Simulation summary

According to PBE, Hf3NbN4 (C2/m, #12) has an atomic volume of 11.6 Å^3/atom. As measured, SiC (3C, F-43m) has a smallest direct gap of 6.0 eV (298 K). According to GW (G0W0 from PBE), 4H-SiC (P63mc) has a calculated minimum direct band gap of 4.273 eV.